First-principles data

Q: What does r2SCAN give for Co3Be5B [P-62m]?
A: The formation energy is -0.20 eV per atom.

Task: estimate the r2SCAN result for tetragonal CaN4 [P4/mbm, No. 127].
Answer: density 2.47 g/cm³, energy above competing phases 57 meV/atom, cohesive energy 4.59 eV/atom and states at Fermi level 0.42 per eV per atom

Q: What does r2SCAN give for tetragonal Cd2TeS [I-42d, No. 122]?
A: The density is 5.33 g/cm³, the energy above competing phases is 22 meV/atom and the cohesive energy is 2.51 eV/atom.

As measured, Bi2O3 (P21/c) has a band gap of 2.8 eV (approximate).
Q: What does r2SCANh give for orthorhombic Bi2O3 [Pbcn, No. 60]?
A: The theoretical band gap is 3.56 eV.

Task: estimate the HSE06 result for orthorhombic InAsS [Pnma, No. 62].
Answer: theoretical least direct gap 1.73 eV

Task: estimate the r2SCAN result for MnRhSn [P63/mmc] (remark: the magnetic order is undecided).
Answer: net magnetic moment 1.37 μB per atom

Q: What does r2SCAN give for ScZr3C3O [P4/mmm]?
A: The formation energy is -1.52 eV per atom.

Task: estimate the HSEsol result for orthorhombic Fe2BiGdO6 [Pmn21, No. 31] (remark: the magnetic order is undecided).
Answer: largest atomic moment 6.87 μB, magnetisation 0.00 T and lead of parallel spins over the best other order -137 meV per magnetic atom

Q: What does r2SCAN give for tetragonal Ga3Mg5 [I4/mcm, No. 140]?
A: The ratio of the second-greatest to the greatest of the three principal plasma energies is 0.86, the share of sunlight that a flat surface absorbs is 16 %, the transmittance of daylight through a film 10 nm thick is 19 %, the plasmonic quality −ε1/ε2 at 532 nm is 1.73, the reflectance at 532 nm is 81 % and the contrast of the reflectance between polarisations at 532 nm is 5 points.

Q: What does r2SCAN give for marcasite LiO2 [Pnnm]?
A: The shear modulus is 38 GPa and the Young's modulus is 93 GPa.

Q: What does r2SCAN+rVV10 give for monoclinic CH2ClF(011) [P21, No. 4]?
A: The surface energy is 0.19 J/m².

Q: What does r2SCAN give for orthorhombic Sc5Si2S3 [Cmmm, No. 65]?
A: The shear modulus is 67 GPa and the Young's modulus is 166 GPa.